DFT results

HSE06 run on c-silicon, defect pair of substitutional nitrogen and substitutional aluminum, Q = -1, S = 1/2, point group ~Cs finished: total aluminum spin population = 0.01 electrons, total nitrogen spin population = 0.09 electrons, total silicon spin population = 0.90 electrons